{"compound": "alpha-Al2O3", "space_group": "R-3c", "system": "P on Al's site, charge +2, C3 symmetry, atom: the defect's P, with 6 O as neighbours", "method": "DFT (r2SCAN)", "ωE (stiffest axis, all other atoms clamped) [1/cm]": 566, "Einstein-oscillator wavenumber ν̃_E for one atom vibrating along its second-stiffest axis in an otherwise rigid lattice [1/cm]": 565, "Einstein-oscillator wavenumber ν̃_E for one atom vibrating along its axis of smallest force constant in an otherwise rigid lattice [1/cm]": 542}
{"compound": "an isolated pair of neutral K and Bi atoms", "system": "lowest electronic state found, relative to the separate atoms", "method": "scalar-relativistic MP2", "remark": "not checked against measurements", "energy relative to the separated atoms at R = 0.4 Å [eV]": 4239.6, "energy relative to the separated atoms at R = 0.45 Å [eV]": 3015.6, "energy relative to the separated atoms at R = 0.5 Å [eV]": 2210.0, "energy relative to the separated atoms at R = 0.6 Å [eV]": 1269.4, "energy relative to the separated atoms at R = 0.7 Å [eV]": 754.0, "energy relative to the separated atoms at R = 0.8 Å [eV]": 465.9}
{"compound": "gaseous SiF4(PMe3)", "system": "name: tetrafluoro(trimethylphosphine)silicon", "method": "PBE0-D3(BJ)//ωB97X-D3(BJ)", "remark": "not checked against measurements; the ion is at best metastable; a dipole-bound anion wouldn't show in this basis", "adiabatic electron affinity (anion is a weakly bound complex of fragments) [eV]": -0.27}
{"compound": "zinc-blende GaP", "space_group": "F-43m", "system": "Ti on Ga's site, charge +1, no free-carrier scattering, 1e20 defects/cm³", "method": "HSE06 (partly with r2SCAN force constants) + T-matrix and Boltzmann transport", "remark": "the same calculation in r2SCAN missed its lab check on dopants that give free carriers; from a small supercell, whose images affect the defect strongly", "κL (300 K, defect mass perturbation only) [W m-1 K-1]": 100}